Calculated properties

DFT-r2SCAN gives the (0001) surface of Mg2BeZn3P4 (P-3m1) a surface energy γ of 0.53 J m⁻².